Simulation summary

## V2TeSe3 (Pm)
r2SCAN+rVV10 results
density ρ: 5.89 g cm⁻³
signed distance to the hull of all other phases (positive above): 76 meV atom⁻¹
atomisation energy per atom: 4.16 eV per atom
DOS at the Fermi level: 0.41 per eV per atom

## AgZnGaTe3 (I-42d)
r2SCAN+rVV10 results
density ρ: 5.88 g cm⁻³
signed distance to the hull of all other phases (positive above): 10 meV atom⁻¹
atomisation energy per atom: 2.94 eV per atom

## HfTi2N4 (Cmcm)
r2SCANh results
density ρ: 7.67 g cm⁻³
signed distance to the hull of all other phases (positive above): 17 meV atom⁻¹

## BaCuScS3 (Cmcm)
r²SCAN results
density ρ: 4.42 g cm⁻³
signed distance to the hull of all other phases (positive above): -67 meV atom⁻¹
atomisation energy per atom: 5.02 eV per atom

## bismuth tungsten oxide (Bi2WO6) (Pca21)
r²SCAN results
density ρ: 9.28 g cm⁻³
signed distance to the hull of all other phases (positive above): -44 meV atom⁻¹
atomisation energy per atom: 5.13 eV per atom
measured: density 9.5 g/cm³

## ZnTi3N2 (P63/mmc)
r²SCAN results
density ρ: 5.53 g cm⁻³
signed distance to the hull of all other phases (positive above): 43 meV atom⁻¹
atomisation energy per atom: 5.59 eV per atom
DOS at the Fermi level: 0.38 per eV per atom

## Mo3Pd5 (Pmm2)
r²SCAN results
density ρ: 11.25 g cm⁻³
signed distance to the hull of all other phases (positive above): 71 meV atom⁻¹
atomisation energy per atom: 4.68 eV per atom
DOS at the Fermi level: 0.69 per eV per atom

## Ba4SnS5 (R-3m)
r2SCAN+rVV10 results
density ρ: 4.43 g cm⁻³
signed distance to the hull of all other phases (positive above): 65 meV atom⁻¹
atomisation energy per atom: 4.77 eV per atom

## ZrCoIn (Pmma)
r2SCAN+rVV10 results
density ρ: 8.31 g cm⁻³
signed distance to the hull of all other phases (positive above): 50 meV atom⁻¹
atomisation energy per atom: 4.86 eV per atom
DOS at the Fermi level: 0.54 per eV per atom

## Sc3Pt5 (Cmmm)
r²SCAN results
density ρ: 13.80 g cm⁻³
signed distance to the hull of all other phases (positive above): 29 meV atom⁻¹
atomisation energy per atom: 6.26 eV per atom
DOS at the Fermi level: 0.45 per eV per atom

## MnCo6Al5 (Cmmm)
r²SCAN results
density ρ: 6.58 g cm⁻³
signed distance to the hull of all other phases (positive above): 16 meV atom⁻¹
atomisation energy per atom: 4.59 eV per atom
DOS at the Fermi level: 0.37 per eV per atom

## Ag2CdSiTe2Se2 (C2)
r²SCAN results
density ρ: 5.57 g cm⁻³
atomisation energy per atom: 2.96 eV per atom

## HfTaSe4 (C2/m)
rev-vdW-DF2 results
density ρ: 8.07 g cm⁻³
signed distance to the hull of all other phases (positive above): 33 meV atom⁻¹
DOS at the Fermi level: 0.34 per eV per atom

## Mo4N3 (Imm2)
r²SCAN results
density ρ: 9.31 g cm⁻³
signed distance to the hull of all other phases (positive above): 2 meV atom⁻¹
atomisation energy per atom: 5.73 eV per atom
DOS at the Fermi level: 0.41 per eV per atom

## BiCdO3 (R3)
r2SCAN+rVV10 results
density ρ: 8.63 g cm⁻³
signed distance to the hull of all other phases (positive above): 22 meV atom⁻¹
atomisation energy per atom: 3.70 eV per atom

## CoW3(PO4)6 (R3)
r2SCAN+U results
density ρ: 4.21 g cm⁻³
signed distance to the hull of all other phases (positive above): 17 meV atom⁻¹

## Hf3InC2 MAX phase
r²SCAN results
density ρ: 11.74 g cm⁻³
signed distance to the hull of all other phases (positive above): -9 meV atom⁻¹
atomisation energy per atom: 7.05 eV per atom
DOS at the Fermi level: 0.23 per eV per atom

## HoZrCo4 (F-43m)
r²SCAN results
density ρ: 9.46 g cm⁻³
signed distance to the hull of all other phases (positive above): 41 meV atom⁻¹
DOS at the Fermi level: 0.64 per eV per atom

## YPd8 (I4/mmm)
r²SCAN results
density ρ: 10.89 g cm⁻³
signed distance to the hull of all other phases (positive above): 3 meV atom⁻¹
atomisation energy per atom: 4.50 eV per atom
DOS at the Fermi level: 1.05 per eV per atom

## Sc6FeSb2 (P-62m)
GGA-PBEsol results
density ρ: 4.98 g cm⁻³
signed distance to the hull of all other phases (positive above): -9 meV atom⁻¹
DOS at the Fermi level: 1.00 per eV per atom

## MgV36Rh17C18 (P-6m2)
r²SCAN results
density ρ: 7.72 g cm⁻³
signed distance to the hull of all other phases (positive above): 35 meV atom⁻¹
atomisation energy per atom: 6.08 eV per atom
DOS at the Fermi level: 0.77 per eV per atom

## Pb5MgTi2Nb2O15 (Cm)
r²SCAN results
density ρ: 7.98 g cm⁻³
signed distance to the hull of all other phases (positive above): 14 meV atom⁻¹
atomisation energy per atom: 5.62 eV per atom

## Y5Nb2O12 (P-1)
r²SCAN results
density ρ: 5.36 g cm⁻³
signed distance to the hull of all other phases (positive above): 12 meV atom⁻¹
atomisation energy per atom: 7.15 eV per atom

## In24NbV7O56 (Fmm2)
r²SCAN results
density ρ: 6.41 g cm⁻³
signed distance to the hull of all other phases (positive above): 73 meV atom⁻¹
atomisation energy per atom: 4.94 eV per atom

## Ag2VO2(PO4) (C2/m)
r²SCAN results
density ρ: 5.36 g cm⁻³
signed distance to the hull of all other phases (positive above): -9 meV atom⁻¹
atomisation energy per atom: 4.90 eV per atom

## zincochromite (zinc chromite)
r2SCAN+rVV10 results
density ρ: 5.43 g cm⁻³
signed distance to the hull of all other phases (positive above): -55 meV atom⁻¹
atomisation energy per atom: 5.26 eV per atom
measured: density 5290 kg/m³

## SrNi10As6 (Pnma)
r²SCAN results
density ρ: 7.58 g cm⁻³
signed distance to the hull of all other phases (positive above): -6 meV atom⁻¹
atomisation energy per atom: 4.28 eV per atom
DOS at the Fermi level: 0.51 per eV per atom

## digallium pentatelluride (Ga2Te5) (I4/m)
r²SCAN results
density ρ: 5.60 g cm⁻³
signed distance to the hull of all other phases (positive above): -12 meV atom⁻¹
atomisation energy per atom: 2.73 eV per atom
measured: density 5.85 g/cm³ (tetragonal, single crystal, directly measured density)

## ZrTiC (Imma)
r²SCAN results
density ρ: 5.43 g cm⁻³
signed distance to the hull of all other phases (positive above): 35 meV atom⁻¹
atomisation energy per atom: 6.70 eV per atom
DOS at the Fermi level: 0.34 per eV per atom

## Ta5Nb4 (Fmmm)
r²SCAN results
density ρ: 13.07 g cm⁻³
signed distance to the hull of all other phases (positive above): 3 meV atom⁻¹
atomisation energy per atom: 7.28 eV per atom
DOS at the Fermi level: 1.26 per eV per atom

## Sr3(BO3)P (P63/mmc)
r²SCAN results
density ρ: 3.84 g cm⁻³
signed distance to the hull of all other phases (positive above): -44 meV atom⁻¹
atomisation energy per atom: 5.49 eV per atom

## Nb3Se3S (P63/m)
r²SCAN results
density ρ: 6.21 g cm⁻³
signed distance to the hull of all other phases (positive above): -12 meV atom⁻¹
atomisation energy per atom: 5.37 eV per atom
DOS at the Fermi level: 0.45 per eV per atom